Simulation summary

| compound | symmetry | system | functional | remark | result |
|---|---|---|---|---|---|
| hexagonal Mn2Ge (10-10) | P63/mmc, no. 194 | 14.2 Å thin film | HSE06 | doubtful | work function 4.14 eV |
| HfTi2O6 | Cm | - | HSE06 | - | calculated widest gap near the Fermi level 4.033 eV; calculated gap between filled and empty levels 4.033 eV |